According to DFT (r2SCAN), LiBaAlTe₃ in Cmcm has a cell volume per atom of 31.9 Å³/atom.

According to DFT (r2SCAN), BAsO₃ in Cc has a cell volume per atom of 13.9 Å³/atom.